Computed values

Calculations on ScCoSb (P6₃mc, No. 186) with r2SCAN yield a minimum Co–Sb interatomic distance of 2.58 Å and a minimum Sc–Co interatomic distance of 2.74 Å.
Calculations on Pd4SnB (Cmc21) with r2SCAN yield a minimum Pd–B interatomic distance of 2.01 Å and a minimum Pd–Sn interatomic distance of 2.69 Å.
With r2SCAN, we obtain for K₃TlPd₃O₈ (C2/m, No. 12) a minimum Pd–O interatomic distance of 2.01 Å, a minimum Tl–O interatomic distance of 2.24 Å and a minimum K–O interatomic distance of 2.55 Å.
Calculations on C26H20N4O18Tb2 (P-1) with r2SCAN+rVV10 yield a minimum H–O interatomic distance of 0.98 Å, a minimum H–C interatomic distance of 1.08 Å, a minimum C–O interatomic distance of 1.25 Å, a minimum N–O interatomic distance of 1.31 Å, a shortest C–C distance of 1.38 Å and a minimum Tb–O interatomic distance of 2.29 Å.
Calculations on Ti5B6 (Cmmm) with r2SCAN yield a shortest B–B distance of 1.76 Å and a minimum Ti–B interatomic distance of 2.33 Å.
Calculations on C₅H₄ClNO₃S (P2₁/c, No. 14) with r2SCAN+rVV10 yield a minimum H–N interatomic distance of 1.04 Å, a minimum C–H interatomic distance of 1.08 Å, a shortest C–C distance of 1.38 Å, a minimum O–S interatomic distance of 1.45 Å and a minimum C–Cl interatomic distance of 1.71 Å.
With r2SCAN, we obtain for FrLiNd₂O₄ (Cmcm, No. 63) a minimum Li–O interatomic distance of 1.99 Å, a minimum Nd–O interatomic distance of 2.34 Å and a minimum Fr–O interatomic distance of 3.22 Å.
Calculations on La₄PdAl (P2₁/m, No. 11) with r2SCAN yield a minimum La–Pd interatomic distance of 2.77 Å and a minimum La–Al interatomic distance of 3.24 Å.
With r2SCAN, we obtain for Sc₂Ni₃In₅ (Cmc2₁, No. 36) a minimum Ni–In interatomic distance of 2.54 Å and a minimum Sc–Ni interatomic distance of 2.75 Å.
Calculations on SrNiCo₂F₈ (P2/m, No. 10) with r2SCAN+U yield a minimum Co–F interatomic distance of 2.00 Å, a minimum Ni–F interatomic distance of 2.00 Å and a minimum Sr–F interatomic distance of 2.34 Å.
With r2SCAN, we obtain for BaY₂In₂ (P4/mbm, No. 127) a minimum Y–In interatomic distance of 3.22 Å and a shortest Ba–Ba distance of 3.47 Å.
With r2SCAN+rVV10, we obtain for CuClF₁₀ (P2₁/c, No. 14) a minimum Cl–F interatomic distance of 1.60 Å and a minimum Cu–F interatomic distance of 1.74 Å.
Calculations on Pd₆Cu₂In (C2/m, No. 12) with r2SCAN yield a minimum Pd–Cu interatomic distance of 2.63 Å and a minimum Pd–In interatomic distance of 2.68 Å.
With r2SCAN, we obtain for Sc2Zr3Ni2 (C2/m) a minimum Zr–Ni interatomic distance of 2.58 Å and a minimum Sc–Ni interatomic distance of 2.69 Å.
Calculations on LiTlBe2Cl6 (C2/c) with r2SCAN+rVV10 yield a minimum Be–Cl interatomic distance of 1.96 Å, a minimum Li–Cl interatomic distance of 2.33 Å and a minimum Tl–Cl interatomic distance of 3.24 Å.
Calculations on KAg₂ZrF₈ (P1̄, No. 2) with r2SCAN yield a minimum Zr–F interatomic distance of 2.01 Å, a minimum Ag–F interatomic distance of 2.15 Å and a minimum K–F interatomic distance of 2.62 Å.
Calculations on Y₆Pt₅Ag (Immm, No. 71) with r2SCAN yield a minimum Y–Pt interatomic distance of 2.97 Å and a minimum Y–Ag interatomic distance of 3.06 Å.
Calculations on 6H-perovskite Ba₃DyRu₂O₉ with r2SCAN yield a minimum Ru–O interatomic distance of 1.93 Å, a minimum Dy–O interatomic distance of 2.21 Å and a minimum Ba–O interatomic distance of 2.85 Å.
Calculations on pyrochlore Ca₂Os₂O₇ with r2SCAN yield a minimum Os–O interatomic distance of 1.94 Å and a minimum Ca–O interatomic distance of 2.22 Å.
Calculations on Hf₂TiZn₅ (I4/mmm, No. 139) with r2SCAN yield a minimum Ti–Zn interatomic distance of 2.66 Å, a shortest Zn–Zn distance of 2.66 Å and a minimum Hf–Zn interatomic distance of 2.82 Å.
Calculations on K₃OBr (P4/mbm, No. 127) with r2SCAN+rVV10 yield a minimum K–O interatomic distance of 2.58 Å and a minimum K–Br interatomic distance of 3.47 Å.
Calculations on BaLaRh₂Sb₂ (P3̄m1, No. 164) with r2SCAN+rVV10 yield a minimum Rh–Sb interatomic distance of 2.60 Å, a minimum La–Rh interatomic distance of 3.29 Å and a minimum Ba–Sb interatomic distance of 3.55 Å.
Calculations on Ba₂AuIn₄Sn₃ (P4̄m2, No. 115) with r2SCAN yield a minimum In–Sn interatomic distance of 2.87 Å, a minimum Au–In interatomic distance of 2.89 Å and a minimum Ba–Au interatomic distance of 3.71 Å.
Calculations on NiAlAtO₆ (P4₂nm, No. 102) with r2SCAN+U yield a minimum Al–O interatomic distance of 1.89 Å, a minimum At–O interatomic distance of 2.01 Å and a minimum Ni–O interatomic distance of 2.01 Å.